Computed values

PBEsol run on diffusion of Cl_i along the (11-22) twin interface in TaN (WC type) (remark: not checked against measurements; the defect's lowest form includes an antisite, and might come apart; some host atoms leave their sites in the lowest form) finished: segregation energy of the defect from the TaN lattice interior (negative = trapped at the boundary) = -9.07 eV